Computed values

Li₂MnSnSe₄ in Pc, No. 7 / PBEsol+U, on the structure from r2SCAN / electronic permittivity: 5.77
Sr₄Ta₆O₁₉ in I23, No. 197 / DD-r2SCANH with spin-orbit coupling / calculated band gap: 4.77 eV
ordered CdSn₀.₅Si₀.₅As₂ in I4̄, No. 82 / strained cells' stresses (r2SCAN+rVV10) / longitudinal modulus, as AMSET was given it: 103 GPa
MgVO₂ in R3̄m, No. 166 / r2SCAN+U (remark: without scattering by spins) / lattice thermal conductivity along a at 300 K by the Boltzmann equation in r2SCAN+U: 30.14 W/(m K) / lattice thermal conductivity along b at 300 K by the Boltzmann equation in r2SCAN+U: 30.14 W/(m K) / lattice thermal conductivity along c at 300 K by the Boltzmann equation in r2SCAN+U: 32.71 W/(m K) / lattice thermal conductivity in its best direction at 300 K by the Boltzmann equation in r2SCAN+U: 32.71 W/(m K) / mean lattice thermal conductivity with one isotope of each element at 300 K by the Boltzmann equation in r2SCAN+U: 32.83 W/(m K)
HfN in P63/mmc / r²SCAN / formation energy: -1.95 eV per atom [observed: HfN (B1, Fm-3m): formation enthalpy = -88.2 kcal/mol (298 K)]
Na2WO4 in Fd-3m, gap: HSE06, wavelength: 589, thickness: 500 / r2SCAN with independent particles and HSE06's gap, where absorption reaches 1 per μm / photon energy at which absorption reaches 1 per μm: 6.79 eV
BaCdGa4O8 in Imm2 / r²SCAN / net magnetic moment: 0.00 μB per atom
wurtzite MgSe / perturbation theory (r2SCAN) / electronic permittivity, as AMSET was given it: 4.2